Simulation summary

α-cristobalite SiO2(101) with 4.9 single silanols per nm², band of the bend of OH bonded to Si (mixed with the antisymmetric Si-O stretch of O bonded to two Si; the higher in wavenumber of 2 such; one mode per cell) at the reacting site after the step O-SiMe3* + SiH(NMe2)3 → O-SiH(NMe2)2* + SiMe3(NMe2) (earlier: SiMe3(NMe2) binds at O-H and loses NMe2 as HNMe2), 1.6 nm² cell by r²SCAN+rVV10 (remark: such values missed their lab check in r2SCAN+rVV10; the product may have lower forms) -> harmonic wavenumber 1081 1/cm